Ba2AuP (R3m, rhombohedral) was studied in PET-OMAD-S (machine-learned potential), where its K0 equals 28 GPa.

Within PBEsol, NbZn2Al3 (P4/mmm) is found to have a lowest q = 0 optical phonon frequency ν_opt (minus sign if imaginary) of 26.29 cm-1.

half-Heusler TiPdGe was studied in PET-OMat-S (machine-learned potential), where its polycrystalline longitudinal sound velocity equals 5.415 km/s, its transverse elastic wave velocity in the polycrystal equals 2.791 km/s and its Debye temperature from elastic constants equals 357.4 K.

vanadium disulfide (R-3m, rhombohedral) (+0.8% (0001) biaxial strain) was studied in r2SCAN+D3(BJ), where its DOS within ~0.2 eV of EF equals 0.328 states/eV per atom, its avg. Fermi velocity vF equals 2.816 10⁵ m/s, its degree of spin polarisation around EF equals 12.14 %, its largest atomic spin magnetic moment equals 0.952 Bohr magnetons, its strain energy per atom equals 1.926 meV atom⁻¹ and its mean in-plane stress (negative in compression) equals -1.387 GPa.

Within PBEsol+D3(BJ), Ba2SrLu4O9 (R3, rhombohedral) is found to have a ΔEf of -3.5 eV per atom.

InAlS3 (R3m, rhombohedral) was studied in PET-OMat-S+D3(BJ) (machine-learned potential), where its elastic stiffness constant C44 equals 11.89 GPa and its Poisson's ratio from the Hill-averaged bulk and shear moduli equals 0.294.

Ti2AgAl3 (Cmmm, orthorhombic) was studied in PET-OMat-S (machine-learned potential), where its ΔEf equals -0.3 eV per atom.

MgHg3SeTe3 (R3m, rhombohedral) was studied in WC (remark: doubtful: it includes the strain energy of another functional's geometry), where its ΔEf equals -0.3 eV per atom.

Within PBEsol, Ta2Mo2CN (Imm2) is found to have a V/N of 13 A^3/atom.

GeSiO4 (P2_1/c, monoclinic) was studied in PBEsol0+SOC, where its calculated Eg equals 5.9 eV.

BaGeAs2O8 (C2/m, monoclinic) (-2% (001) biaxial strain) was studied in r²SCAN, where its calculated Eg equals 4.0 eV.

Within r²SCAN, La4Pt4SbAs3 (Imm2, orthorhombic) (remark: without LO-TO splitting) is found to have a highest optical phonon frequency at Γ of 223 cm-1.